At the r2SCAN level, ZnLaCa [I4mm, no. 107] shows an a-axis length of 3.662 Å, a cell length c of 13.70 Å, a volumetric mass density of 4.415 g/cm^3, a mean NN distance of 3.168 Å and a minimum nearest-neighbour distance of 3.162 Å.